LiNbOsSn (F-43m) | PBEsol+DMFT | largest lasting moment of a d shell in the paramagnet 0.000 μB | largest instantaneous moment of a d shell 1.695 μB
tetragonal CrNi14Cu (P4/mmm), neutral nickel vacancy defect (Vac(Ni)) (site 1 of 5), 32-atom simulation cell | r2SCAN+rVV10 | density of states within about 0.4 eV of the Fermi level 1.152 states/eV per atom | spin polarisation near the Fermi level -46.45 % | net spin moment of the cell 21.91 μB | largest spin moment on one atom 2.463 μB
hexagonal Ca5P3H (P63/mcm), neutral calcium self-interstitial (Ca(i)), 36-atom cell, chemical potentials of the pure elements | DFT-PBEsol | formation energy 3.06 eV
monoclinic Ti5Te8 (C2/m), neutral titanium self-interstitial (Ti(i)), 26-atom simulation cell, Te-rich chemical potentials | PET-MAD-S 1.6 (machine-learned potential) | formation energy 1.66 eV